- ordered LiCaSb0.75As0.25 (Pm): hybrid DFT (HSE06) calculated minimum direct band gap 1.36 eV, calculated SOC-corrected band gap 1.21 eV
- VGd4O4Se4 (C2/m): hybrid DFT (HSE06) calculated minimum direct band gap 1.88 eV, calculated SOC-corrected band gap 1.79 eV